Computed values

Calculations on a neutral Ti vacancy (Vac_Ti) (site 4 of 4) in triclinic ZrTi4VN6 (space group No. 1) (36-atom simulation cell) with rev-vdW-DF2 yield a density of states within about 0.4 eV of the Fermi energy of 0.361 states/eV per atom. Calculations on rhombohedral TiTa2NbMo4 (space group No. 166) with r2SCAN+SOC yield a density of states within about 0.4 eV of the Fermi energy of 0.960 states/eV per atom.